First-principles data

ordered AlSnSe<sub>1.5</sub>S<sub>0.5</sub> [Fmm2], -4.5% uniaxial strain along [010]
functional: PET-OMat-S (machine-learned potential)
remark: without LO-TO splitting
highest Γ-point phonon frequency: 425 1/cm

Hf<sub>5</sub>Pt<sub>3</sub> [P-4m2], +3% uniaxial strain along [001], other dimensions held
functional: r²SCAN
remark: without LO-TO splitting
highest Γ-point phonon frequency: 229 1/cm

Ba2Au [P-3m1], +3% shear strain between [11-20] and [0001]
functional: r²SCAN
remark: without LO-TO splitting
highest Γ-point phonon frequency: 85 1/cm

InGa<sub>2</sub>N<sub>3</sub> [P3m1], on the lattice of InAl2N3
functional: PBEsol
remark: without LO-TO splitting
highest Γ-point phonon frequency: 758 1/cm